Computed values

Compound  System  Functional  Remark  log10 of the forward rate constant from the adsorbed state (s⁻¹) at 250 °C
methylated amorphous SiO2 (a model of SiOCH), with 2.8 Si-CH3 and 1.4 OH per nm², carrying the product of O-H* + Ru(dmbd)(CO)3 → O-Ru(CO)3(dmbd·H)*  reaction Ru(CO)3(dmbd·H)* + H2 → Ru(CO)2(dmbd·H)(H2)* + CO, 10 Pa gas pressure, 1.45 nm² cell  transition-state theory on rev-vdW-DF2//r2SCAN+rVV10  not checked against measurements; one patch of a glass that a learned potential made; the ligand could probably leave far faster unaided; the saddle may be that of another motion; the slab may have a lower form; with estimated vibrations  -2.5